{"formula": "Re", "sg": "P63/mmc", "case": "in shear on (0001) along [1-100], other stresses relaxed", "xc": "r2SCAN", "remark": "in r2SCAN the structure is unstable, or nearly so, even before it's strained", "relative volume change at 1.4% shear strain [%]": 0.0, "relative volume change at 3.5% shear strain [%]": 0.1, "relative volume change at 5.2% shear strain [%]": 0.2, "relative volume change at 6.1% shear strain [%]": 0.3, "relative volume change at 7% shear strain [%]": 0.4, "relative volume change at 7.9% shear strain [%]": 0.5}